Formula & Space group & System & Functional & Remark & Result \\
\hline
AlTa$_2$C MAX phase & #194 & point defect Si$_{\mathrm{C}}$, 1 in 8 & DFT-r2SCAN & - & density of states within about 0.4 eV of the Fermi level 0.317 states/eV per atom \\
AlRuNbMg & #216 & neutral point defect Ru$_{\mathrm{Al}}$, 32-atom cell & PBEsol+SOC & doubtful: the moment doesn't fit the electron count, so bands are partly filled on this k-mesh & net spin moment of the cell 4.093 μB; largest spin moment on one atom 1.559 μB; largest orbital moment on one atom, in size 0.138 μB \\